DFT results

| Formula | Space group | Method | Result |
|---|---|---|---|
| Sr$_{10}$Fe$_{10}$O$_{29}$ | Pmmm, no. 47 | r2SCAN+U, quasi-harmonic to first order | r2SCAN+U mean linear CTE at 300 K 13.6 ×10⁻⁶ K⁻¹; mean linear thermal expansion coefficient from 300 to 1000 K calculated with r2SCAN+U 15.3 ×10⁻⁶ K⁻¹; mode-averaged Gruneisen parameter ⟨γ⟩ at T = 300 K calculated with r²SCAN+U 2.01; αK_T at 300 K from r²SCAN+U 5.96 MPa/K; lattice thermal expansion coefficient d(ln a)/dT at T = 300 K (r²SCAN+U) 13.7 ×10⁻⁶ K⁻¹; axial thermal expansivity α$_b$ (r²SCAN+U, T = 300 K) 14.7 ×10⁻⁶ K⁻¹ |
| Mg$_2$CoV$_2$O$_8$ | Cmce, no. 64 | r2SCAN+U, quasi-harmonic to first order | r2SCAN+U mean linear CTE at 300 K 8.2 ×10⁻⁶ K⁻¹; mean linear thermal expansion coefficient from 300 to 1000 K calculated with r2SCAN+U 9.8 ×10⁻⁶ K⁻¹; mode-averaged Gruneisen parameter ⟨γ⟩ at T = 300 K calculated with r²SCAN+U 1.09; αK_T at 300 K from r²SCAN+U 2.97 MPa/K |